Simulation summary

1. the gas-phase dissociative ionization e⁻ + InMe2(OPh) → InMe(OPh)⁺ + CH3 + 2 e⁻: ωB97M-V//ωB97X-D3(BJ) (remark: not checked against measurements) Eth (thermochemical, 0 K) 9.37 eV